DFT results

O vacancy with added NH near the a-SiO₂/a-InGaZnO₄ interface, d_int = 3.3 Å (in a-InGaZnO₄, from interface #1) by HSE (remark: one site in one model; the passivant doesn't stay bonded at the defect; includes a wider rearrangement of the stack; an unsure charge correction; its depth differs with its charge; this method missed its lab check) => trap energy ET − EV for the +6/+4 transition, with respect to the a-InGaZnO₄ valence band 1.36 eV, trap energy ET − EV for the +4/+2 transition, with respect to the a-InGaZnO₄ valence band 1.62 eV